Calculated properties

MACE-MPA-0 (machine-learned potential) gives the neutral phosphorus vacancy (site 1 of 2) in NaP2S6Y (P-1) (40-atom cell, from the pure elements) a defect formation energy of 2.26 eV.
HSE06 hybrid DFT gives the neutral gold vacancy (next to 8 Au and 4 Zn) in Au5Ag4Zn4 intermetallic (P-1) (26-atom cell, from the pure elements) (remark: doubtful: it includes the strain energy of another functional's geometry) a defect formation energy of 0.49 eV.
SevenNet-0 (machine-learned potential) gives a neutral tin antisite on the silicon site (site 5 of 6) in C2Ge2Si3Sn (Pm) (32-atom cell, from the pure elements) a defect formation energy of 1.27 eV.
r2SCAN meta-GGA predicts that a neutral B-on-Si antisite in Ni6BSi2 (P31m) (27-atom cell, from the pure elements) has a defect formation energy of 1.29 eV.
r2SCAN meta-GGA predicts that the neutral nickel vacancy (12-fold site) in lanthanum nickel silicide (LaNi6Si4) (P-6m2) (33-atom cell, from the pure elements) has a defect formation energy of 1.48 eV.
HSE06 hybrid DFT gives a neutral As vacancy (site 1 of 2) in In6P2As3Sb (P2/m) (24-atom cell, from the pure elements) (remark: doubtful: it includes the strain energy of another functional's geometry) a defect formation energy of 0.49 eV.
DFT (PBEsol) gives a neutral aluminum antisite on the strontium site in Sr2Pt3NiAl4 intermetallic (P-4m2) (30-atom cell, from the pure elements) a defect formation energy of 2.11 eV.
optB88-vdW gives the neutral aluminum vacancy in ScAuAl intermetallic (P-62c) (36-atom cell, from the pure elements) (remark: doubtful: it includes the strain energy of another functional's geometry) a defect formation energy of 1.98 eV.
SOGGA predicts that the neutral tellurium vacancy in NbSe2Te2Zr (P2/m) (24-atom cell, from the pure elements) (remark: doubtful: it includes the strain energy of another functional's geometry) has a defect formation energy of 2.19 eV.
DFT (PBEsol) predicts that the neutral copper vacancy (3-fold site) in strontium copper arsenide (Sr3Cu4As4) (P-3m1) (33-atom cell, from the pure elements) has a defect formation energy of 0.65 eV.
HSE06 hybrid DFT predicts that a neutral phosphorus self-interstitial in rubidium palladium phosphide (Rb2PdP2) (Cmcm) (30-atom cell, from the pure elements) has a defect formation energy of 0.47 eV.
r²SCAN+SOC predicts that the neutral helium interstitial in La2Pd3Zn4Al intermetallic (P-4m2) (30-atom cell, from the pure elements) (remark: doubtful: it includes the strain energy of another functional's geometry) has a defect formation energy of 1.77 eV.